Calculated properties

When rhombohedral Al2AuBa (R-3m) is calculated with r2SCAN, the wavelength (dip in reflectance) is 530 nm and the reflectance (dip in reflectance) is 34 %. We ran r2SCAN on orthorhombic RuMgGe (Pnma) and found that its wavelength (dip in reflectance) is 490 nm and its reflectance (dip in reflectance) is 41 %. When LaMg5Cu2 (Immm) is calculated with r2SCAN, the wavelength (dip in reflectance) is 400 nm and the reflectance (dip in reflectance) is 55 %. We ran r2SCAN on hexagonal Al7Ir5Y6 (P63/mcm) and found that its wavelength (dip in reflectance) is 410 nm and its reflectance (dip in reflectance) is 39 %. We ran r2SCAN+rVV10 on hexagonal Cu2SbTe2 (P63/mmc) and found that its wavelength (dip in reflectance) is 570 nm and its reflectance (dip in reflectance) is 64 %. When tetragonal InVSc2N (P4/mmm) is calculated with r2SCAN, the wavelength (dip in reflectance) is 450 nm and the reflectance (dip in reflectance) is 43 %. When tetragonal AlNi3Ca2P4 (P-4m2) is calculated with r2SCAN, the wavelength (dip in reflectance) is 690 nm and the reflectance (dip in reflectance) is 35 %. When tetragonal ordered Zr0.5Ti0.5Fe (P4/mmm) is calculated with r2SCAN, the wavelength (dip in reflectance) is 480 nm and the reflectance (dip in reflectance) is 47 %.